Computed values

Q: What does HSE06 on r²SCAN geometries give for a Zn atom (neighbours O at 1.91, 1.95, 2.03 and 2.03 Å; H at 1.78 Å; nearest metal In at 2.91 Å; 1.78 Å from the defect) at an O vacancy holding two H (charge +1; as two H on metals; the missing O was bonded to 3 In and 1 Zn; nearest metals In at 2.0 Å, Zn at 2.1 Å, In at 2.3 Å, In at 2.5 Å and Zn at 3.6 Å) in amorphous indium gallium zinc oxide with an atomic ratio of In:Ga:Zn = 2:1:2 (remark: a learned potential made the glass; the structure isn't a minimum in HSE06; this form is never the stable one in HSE06)?
A: The integrated s spin density within the atom's PAW sphere is -0.012 electrons, the p component of the local spin magnetization in the PAW sphere is -0.003 electrons and the net spin of d character in the atom's projector augmented-wave sphere is 0.067 electrons.

Q: What does scalar-relativistic r²SCAN give for the isolated neutral Ge–Mo diatomic system (lowest state found, V(r)/(Z_1Z_2e²/4πε_0r)) (remark: not checked against measurements)?
A: The screening function χ at an internuclear separation of 0.7 Å is 0.0224, the screening function χ at an internuclear separation of 0.8 Å is 0.0154, the screening function χ at an internuclear separation of 0.9 Å is 0.0109, the screening function χ at an internuclear separation of 1 Å is 0.00779, the screening function χ at an internuclear separation of 1.1 Å is 0.00555 and the screening function χ at an internuclear separation of 1.2 Å is 0.00392.